{"formula": "Hf2ScBa3O9", "sg": "P-3m1", "case": "neutral V_{Ba} defect (site 1 of 2), 30-atom cell, μi = μi(pure element)", "xc": "HSE06", "remark": "doubtful: it includes the strain energy of another functional's geometry", "energy of formation [eV]": 10.90}
{"formula": "Al3GaP4", "sg": "Pmm2", "case": "neutral Al_{Ga} defect, biaxial ε∥ = -0.75% in (100) ({110} in cubic indices), 32 atoms/cell", "xc": "r²SCAN", "median of the optical transition energies [eV]": 5.200}
{"formula": "W4Ti (100) surface", "sg": "I4/m", "case": "10.6 Å thick layer", "xc": "HSE06", "remark": "doubtful: it includes the strain energy of another functional's geometry", "surface energy γ [J/m²]": 3.71}
{"formula": "NaIn2I3", "sg": "Immm", "xc": "PET-OMat-S (machine-learned potential)", "mean atomic volume [Å³ per atom]": 40.9}
{"formula": "MoTa3", "case": "(100) film, film thickness ~9 Å, {110}-oriented with respect to the parent cubic axes, Cr in place of the outermost Mo", "xc": "HSE06", "mean density of states in a window of roughly ±0.2 eV centred on EF [states/eV per atom]": 0.670}
{"formula": "MnBaS2O8", "sg": "R-3", "case": "neutral Mn_{S} defect, supercell size: 36 atoms", "xc": "HISS", "calculated max. energy gap near EF [eV]": 2.775, "calculated electronic gap between occupied and empty levels [eV]": 0.877, "net magnetic moment of the simulation cell (spin only) [μ_B]": 16, "largest local magnetic moment (spin contribution) [μ_B]": 4.369}
{"formula": "SrPb3Cu2O6", "sg": "C2", "xc": "MACE-MPA-0 (machine-learned potential)", "mean atomic volume [Å³ per atom]": 15.4}
{"formula": "GaNb5Sb2", "sg": "C2/c", "case": "neutral Nb_{Sb} defect, 32-atom cell, μi = μi(pure element)", "xc": "HSE06", "remark": "doubtful: it includes the strain energy of another functional's geometry", "energy of formation [eV]": 1.72}
{"formula": "AgTi2", "sg": "I4/mmm", "case": "Re_{Ti} defect, site fraction 1/18", "xc": "r2SCAN+SOC", "mean density of states in a window of roughly ±0.4 eV centred on EF [states/eV per atom]": 0.835}
{"formula": "corundum-type In2O3 (0001) surface", "case": "4.9 Å thick layer", "xc": "r²SCAN", "surface energy γ [J/m²]": 1.39}
{"formula": "AlZnMg", "sg": "P31m", "case": "neutral V_{Zn} defect (next to 6 Al and 3 Mg), 27-atom cell, μi = μi(pure element)", "xc": "HSE06", "remark": "doubtful: it includes the strain energy of another functional's geometry", "energy of formation [eV]": 0.78}
{"formula": "Mg2Ge2PAs3", "sg": "C2", "case": "Si_{Ge} defect, site fraction 1/8", "xc": "r²SCAN", "a [Å]": 12.36, "b lattice parameter [Å]": 5.929, "cell length c [Å]": 5.889, "⟨d⟩ from the doped site to its 4 NNs [Å]": 2.336, "relative change in mean atomic volume [%]": -0.673}
{"formula": "Ir6La2SrSi6", "sg": "Fmmm", "xc": "BLYP", "remark": "doubtful: it includes the strain energy of another functional's geometry", "enthalpy of mixing ΔH_mix from the I4/mmm end members SrIr2Si2 and LaIr2Si2 [meV per atom]": 1.680}
{"formula": "Ca2CoC", "sg": "I-42d", "case": "Sr substituting for Ca, 1 in 12", "xc": "HSE06", "ΔE_sub [eV]": 0.28}
{"formula": "Hf2Zr3Se7Te3", "sg": "Cm", "xc": "rVV10", "mean atomic volume [Å³ per atom]": 27.7}
{"formula": "TlAcSe2", "sg": "R-3m", "xc": "HSE06", "calculated Eg^dir [eV]": 2.500, "harmonic mean of the directional hole effective masses [m_e]": 0.323}
{"formula": "chalcopyrite InAgSe2", "case": "Co_{In} defect, site fraction 1/8", "xc": "GGA-PBEsol", "calculated electronic gap between occupied and empty levels [eV]": 0.000}
{"formula": "NaGeBiTe3", "sg": "P3m1", "xc": "HSE06", "calculated bandgap [eV]": 1.36}
{"formula": "In6NSbP2As2", "sg": "Cm", "xc": "LDA", "remark": "doubtful: it includes the strain energy of another functional's geometry", "enthalpy of mixing ΔH_mix from the Cm end members In6NP3As2 and In6NSb3As2 [meV per atom]": 15.38}
{"formula": "Al5NiPd4", "sg": "P4/mmm", "xc": "GGA-PBEsol", "second-order elastic constant C33 [GPa]": 209.4, "second-order elastic constant C44 [GPa]": 96.50, "ν_VRH": 0.342, "longitudinal wave speed cL in a polycrystal [km s⁻¹]": 5.781, "shear sound speed (polycrystalline) [km s⁻¹]": 2.831, "elastic-constant Debye temperature TD [K]": 396.4}
{"formula": "CoP2O7", "sg": "C2", "case": "neutral Co_{P} defect, 30-atom cell, μi = μi(pure element)", "xc": "GGA-PBEsol", "remark": "doubtful: the cell isn't fully relaxed", "energy of formation [eV]": 5.52}
{"formula": "ZnHgCd2Se4", "sg": "P-4m2", "case": "neutral V_{Zn} defect, supercell size: 32 atoms", "xc": "HSE06", "calculated electronic gap between occupied and empty levels [eV]": 0.000}
{"formula": "Y5GeTe4 (001) surface", "sg": "I4/m", "case": "9.0 Å thick layer", "xc": "r2SCAN+rVV10", "surface energy γ [J/m²]": 0.64}
{"formula": "ZrS2Br2", "sg": "P-1", "case": "sheet, 4-layer-thick film", "xc": "MGGAC", "remark": "doubtful: the cell may not be fully relaxed", "ionisation energy [eV]": 6.64}
{"formula": "Pt2SSe2Te", "sg": "Cm", "xc": "HSE06+D3(BJ)", "mean density of states in a window of roughly ±0.4 eV centred on EF [states/eV per atom]": 0.115}
{"formula": "W3V2N5", "sg": "P-6m2", "xc": "MVS", "mean density of states in a window of roughly ±0.4 eV centred on EF [states/eV per atom]": 0.389}
{"formula": "Ga7P6Sb", "sg": "R3m", "case": "neutral Ga vacancy (site 6 of 7), 42-atom cell", "xc": "r²SCAN", "avg. 1NN radial relaxation around the defect (+ outward, − inward) [Å]": -0.122, "displacement d_max of the most displaced host atom [Å]": 0.237}
{"formula": "Al4NiPtRu2", "sg": "P4/mmm", "case": "Co_{Ni} defect, site fraction 1/4", "xc": "GGA-PBEsol", "mean density of states in a window of roughly ±0.4 eV centred on EF [states/eV per atom]": 0.374, "spin polarisation of the electronic states near the Fermi level [%]": -2.21, "net magnetic moment of the simulation cell (spin only) [μ_B]": 0.309, "largest local magnetic moment (spin contribution) [μ_B]": 0.237}
{"formula": "RhSi2", "sg": "C2/m", "case": "Pd_{Rh} defect (site 2 of 2), site fraction 1/12", "xc": "GGA-PBEsol", "a [Å]": 5.584, "b lattice parameter [Å]": 11.06, "cell length c [Å]": 5.587, "⟨d⟩ from the doped site to its 9 NNs [Å]": 2.536, "relative change in mean atomic volume [%]": 0.404}
{"formula": "AuCuLaGe2 (100) surface", "sg": "I-4m2", "case": "10.7 Å thick layer", "xc": "r2SCAN+rVV10+SOC", "surface energy γ [J/m²]": 1.47}
{"formula": "Y3AsTe2", "sg": "P-3m1", "case": "La_{Y} defect (next to 3 As and 3 Te), site fraction 1/12", "xc": "SevenNet-l3i5 (machine-learned potential)", "ΔE_sub [eV]": -0.28}
{"formula": "SnCdSCl2", "sg": "Cmcm", "xc": "LDA", "me* [m_e]": 0.41}